Simulation summary

monoclinic ThTi2O6 in C2/m, monoclinic by r2SCAN → conduction-band effective mass along b 1.4 mₑ, m_e* at 19° from the (100) plane normal 1.8 mₑ, m_e* at 19° from c 40 mₑ